Simulation summary

Crystal, Space group, System, Functional, Remark, Result
In3BP4, Imm2, +2.4% biaxial strain in the (001) plane, r2SCAN, -, electronic density of states near the Fermi level (within about 0.2 eV) 0.041 states/eV per atom; E_strain 6.718 meV atom⁻¹; direction-averaged in-plane stress σip (positive for tension) 1.932 GPa
orthorhombic CuGeO3, Pmma, -, optB88-vdW, "doubtful: the run may have ended in a false, metastable or unconverged electronic or spin state", electronic density of states near the Fermi level (within about 0.2 eV) 0.537 states/eV per atom; largest on-site spin moment 0.000 μB
Ni2Nb2Si3Ge, P4mm, keeping the Ni2Mo2Si3Ge lattice, optPBE-vdW, -, electronic density of states near the Fermi level (within about 0.2 eV) 0.714 states/eV per atom
WTiS2Se2, P3m1, -, GFN1-xTB (tight binding), doubtful: it relaxed to a cell whose proportions differ from the given one's by over 8%, electronic density of states near the Fermi level (within about 0.2 eV) 1.090 states/eV per atom